Computed values

D0a TaNi3(001)/rhombohedral aluminum fluoride (10-11) was studied in r2SCAN+rVV10, where its shortest distance across equals 1.95 Å and its interface dipole equals -2.32 eV.
Within r2SCAN+rVV10, P-6m2 MoP(10-11) on R3m KNO3(11-20) is found to have a shortest distance across of 2.13 Å and an interface dipole of 1.41 eV.
tetragonal tin(100)/orthorhombic ScAlN2(100) [wurtzite (11-20)] was studied in r2SCAN+rVV10, where its shortest distance across equals 2.19 Å and its interface dipole equals 2.09 eV.
cubic Mo3Ge(100)/cubic calcium oxide (100) was studied in r2SCAN+rVV10, where its shortest distance across equals 2.06 Å and its interface dipole equals 2.44 eV.
Within r2SCAN+rVV10, cubic ZrRu(111)/rhombohedral alumina(0001) is found to have a shortest distance across of 2.38 Å and an interface dipole of -0.07 eV.
I4/mcm W5Si3(101) on Pbcn BiVO4(010) was studied in r2SCAN+rVV10, where its shortest distance across equals 1.99 Å and its interface dipole equals -0.29 eV.
L10 NbIr(100)/cubic zinc gallate (100) was studied in r2SCAN+rVV10, where its shortest distance across equals 2.01 Å.
cubic YPt3(111)/hexagonal InGaO3(0001) was studied in r2SCAN+rVV10, where its shortest distance across equals 2.18 Å and its interface dipole equals -0.44 eV.
Within r2SCAN+rVV10, Fm-3m LaTe(100) on P63mc AlN(10-10) is found to have a shortest distance across of 2.60 Å and an interface dipole of -0.51 eV.
Within r2SCAN+rVV10, Fd-3m Si(111) on C2/c MgGeO3(11-1) is found to have a shortest distance across of 1.72 Å.
F-43m InP(110) on I-42d SiO2(100) was studied in r2SCAN+rVV10, where its shortest distance across equals 1.68 Å.
Within r2SCAN+rVV10, bcc radium(100)/triclinic HZO(001) [baddeleyite (001)] is found to have a shortest distance across of 2.65 Å and an interface dipole of -1.14 eV.